| Crystal | Functional | Remark | Activation barrier from reactants adsorbed at infinite separation [eV] |
|---|---|---|---|
| reaction NH3* + Cl* → NH2* + HCl* on the Si/Ti-terminated Ti5Si3(0001) surface | r2SCAN+rVV10//rev-vdW-DF2 | the same calculation in rev-vdW-DF2 missed its lab check; run without spin, with rev-vdW-DF2's change with spin added; the program warned about an electronic state | 2.52 |